First-principles data

Calculations on H-LaBO₃(11-1) surface [P2₁/m] (top layer O, then O and O, from the bulk band edges) with hybrid DFT (HSE06) yield an ionization energy of 7.05 eV.
Calculations on monoclinic Cu₂HgGeSeS₃(11-1) surface [Cm] (top layer half a plane of Hg, then S and Cu, from the bulk band edges) with DFT (r2SCAN) yield an ionization energy of 5.03 eV.